Calculated properties

Crystal & Space group & Method & net magnetic moment μ [Bohr magnetons per atom] \\
\hline
Cr5Se6 & P-31c, no. 163 & DFT-r2SCAN & 1.64 \\